Simulation summary

Q: What does r²SCAN give for LaPt$_6$Ga$_4$ (space group P$\bar{6}$m2)?
A: The real dielectric function ε$_1$(633 nm) is -0.91 and the imaginary permittivity ε″ at 633 nm is 22.

Task: estimate the r²SCAN result for Sc$_2$PdZn$_5$ (space group Cmcm).
Answer: density of states at the Fermi energy 0.42 per eV per atom

Task: estimate the r²SCAN result for Mg$_2$Cu$_4$Al$_3$ (space group Cmce).
Answer: shortest Cu–Al distance 2.44 angstrom and shortest Mg–Cu distance 2.73 angstrom

Q: What does r²SCAN give for Sc$_{12}$Ni$_6$Bi (space group Im$\bar{3}$)?
A: The reflectivity at 450 nm is 49 %, the reflectivity at 550 nm is 53 %, the reflectivity at 633 nm is 51 % and the reflectivity at 650 nm is 49 %.